Computed values

At the DFT (r2SCAN) level, the (012) face of LiBaCuTe₂ in Fddd, orthorhombic shows a surface formation energy of 0.34 J/m^2. According to DFT (r2SCAN), NaSc7Ta4WC9F6 in Cm has a formation energy of -1.78 eV per atom. At the r²SCAN+rVV10 level, BaIn2Al4Se8 in P422 shows a formation energy of -1.15 eV per atom. According to G₀W₀@r²SCAN, before the exciton, LaInTi2Sb2O12 in P312 has a computed QP gap Eg (G₀W₀, no e–h interaction) of 4.94 eV. According to DFT (r2SCAN), Co₃Pt in Pmma, orthorhombic has a G of 102 GPa and a Young modulus of 263 GPa. At the DFT (r2SCAN) level, Hf15MoGe16 in Cm shows a B0 of 138 GPa. According to r²SCAN+rVV10, NaHg₂GaTe₄ in I4̄2m, tetragonal has a formation energy of -0.41 eV per atom. According to rev-vdW-DF2, Bi₃Se₄ in R3̄m, rhombohedral has a calculated density of 7.69 g/cm^3, a signed distance to the hull of all other phases (positive above) of 51 meV atom⁻¹ and an electronic DOS g(EF) of 0.39 per eV per atom. According to hybrid DFT (HSE06), Li₆O₂Te in Fm3̄m, cubic has a formation energy of -1.47 eV per atom. At the hybrid DFT (HSE06) level, Cs₂HgTe in Fm3̄m, cubic shows a computed smallest direct band-gap energy Eg,dir of 2.69 eV and a computed SOC-corrected band gap of 2.21 eV. At the r²SCAN+rVV10 level, ordered KMo₃Se₁.₅S₁.₅ in P3̄, trigonal shows a cell volume per atom of 21.6 Å³/atom. At the DFT (r2SCAN) level, TiPt5Al in P4/mmm shows a formation energy of -0.90 eV per atom. According to DFT (r2SCAN), the (0001) face of Ta₃In₂C₂ in P6₃/mmc, hexagonal has a work function of 4.06 eV. According to DFT (r2SCAN), Ta₄Ru₅Rh in C2/m, monoclinic has a formation energy of -0.44 eV per atom. According to DFT (r2SCAN), Pt₂AuSe₆ in C2/m, monoclinic has a cell volume per atom of 21.8 Å³/atom. According to DD-r²SCANH with spin-orbit coupling, InNbMoO₇ in P3̄, trigonal has a computed Eg of 4.37 eV.